According to r²SCAN, TiN(001)/In0.5Ga0.5As(001) interface with Te substituted for As (0.72·10¹⁴ at./cm²) (remark: the Fermi level reaches a band edge; an idealized interface; this method failed its lab check on Si and Ge) has an n-type SBH modulation by the interfacial dopant, relative to the undoped contact of 0.20 eV.

At the r2SCAN+rVV10 with HSE06 band edges level, Fm-3m Cu(100) on Pbca PdSe2(001) (remark: this method failed a lab check: a barrier's change between two metals on one substrate) shows a p-type SBH of 0.34 eV.

At the r2SCAN with HSE06 band edges level, SiGe(110) with a Cu overlayer shows an n-type SBH of 0.66 eV and a p-type SBH of 0.37 eV.

According to HSE06, nickel interstitial defect at the interface of SiO2 with silicon (110), abrupt model (1.59·10¹⁴ at./cm²) (remark: energies inside the insulator are largely the cost of charging the slab; an idealized interface; this method failed its lab check) has a ΔE (interstitial in Si bulk minus main interface site) of 0.11 eV and a ΔE (interface interstitial minus main interface site) of 0.00 eV.